Computed values

formula  symmetry  system  method  remark  result
Gd₃SbO₃  #12  Ba_Gd (site 2 of 3), 8.33% Ba  HSE03  not the ground state  maximum local spin moment 6.929 μ_B
Pd6Cu2Ge  P-62m  -  DFT-PBEsol  -  electronic density of states near the Fermi level (within about 0.2 eV) 0.488 states/eV per atom; polycrystalline shear modulus in the Voigt-Reuss-Hill approximation 49.05 GPa; E_VRH 135.2 GPa; c11 252.8 GPa; c12 178.7 GPa; c13 136.0 GPa